First-principles data

Task: estimate the r2SCAN+rVV10 result for La(OH)3·5H2O (Cm).
Answer: volume 9 Å³/atom

Task: estimate the DFT (PBE) result for Sb8Te3 (#166).
Answer: volume 33 Å³/atom

Q: What does DFT (r2SCAN) give for LaNpIr3In (#164)?
A: The volume is 20 Å³/atom.

Q: What does DFT (r2SCAN) give for U3Fe5Ge2 (P4/mmm)?
A: The volume is 15 Å³/atom.